Compound  System  Theory  Remark  Longitudinal surface stress along the 7.26 Å edge of the surface cell (negative if compressive) [N/m]  Surface stress ⊥ 7.26 Å cell edge (+ tensile, − compressive) [N/m]  Surface shear stress magnitude along the 7.26 Å cell vector [N/m]
a free-standing (111) film of 3 cation layers cut from monoclinic (P21/c) HfO2  bare  r2SCAN+rVV10  not checked against measurements  4.86  2.20  1.36